DFT results

Calculations on interstitial H near the interface of Hf0.5Zr0.5O2/SiO2 on Si(001) (2.1 Å into the amorphous SiO2 from interface 2, the first interface of SiO2 with Hf0.5Zr0.5O2, bonded to 1 O at charge +1, bonded to 1 Hf at charge -1) with HISS (remark: one site in one model; not converged with the cell's size; the same calculation in HSE06 missed its lab check) yield an E_t − E_v (+1/-1), Si of 0.42 eV.